When a Ge dangling bond (backed by three Ge) near the interface of GeO2 on Ge(111) (0.8 Å into the Ge from interface 2) is calculated with TASK (remark: one site in one model; shallow levels aren't counted), the ground-state charge state in the p-type limit (E_F at the Ge VBM) is 0.00 e and the defect charge state with the Fermi level at the Ge conduction band edge is -1 e. When an O-vacancy center plus extra H in the near-interface region of the HfO2/Ge(001) structure (a-HfO2, 0.4 Å from interface 1 = upper Ge(001) surface in contact with HfO2) is calculated with r2SCAN (remark: one site in one model; shallow levels aren't counted; the passivant doesn't stay bonded at the defect; includes a wider rearrangement of the stack), the ground-state charge state in the p-type limit (E_F at the Ge VBM) is 3 e and the defect charge state with the Fermi level at the Ge conduction band edge is 1 e.